Calculated properties

Formula; System; Theory; Remark; Lower limit of log10 of the uptake rate on TiSi2(001) over that on SiO2 (150 °C); Lower limit of log10 of the uptake rate on TiSi2(001) over that on SiO2 (250 °C); Lower limit of log10 of the uptake rate on TiSi2(001) over that on SiO2 (350 °C); Upper limit of log10 of the uptake rate on TiSi2(001) over that on SiO2 (150 °C); Upper limit of log10 of the uptake rate on TiSi2(001) over that on SiO2 (250 °C); Upper limit of log10 of the uptake rate on TiSi2(001) over that on SiO2 (350 °C)
clean C54-type TiSi2(001) in comparison with amorphous SiO2 at a surface OH concentration of 4.1 per nm²; "initial uptake of HfCl4 after the inhibitor butanethiol (100 Pa; a full layer wherever it stays), p_precursor = 10 Pa"; transition-state theory on rev-vdW-DF2//r²SCAN+rVV10 (no better than guessing on published processes); "this method missed its lab check on sticking probabilities; first steps on ideal surfaces, not a film's selectivity; one patch of a glass that a learned potential made; the limits are for a further step that takes 1 s or no time; the slab has a lower form; this approach missed its lab check on selectivity; uptake on TiSi2(001) is rough"; -34.6; -31.0; -28.2; -31.0; -25.6; -21.5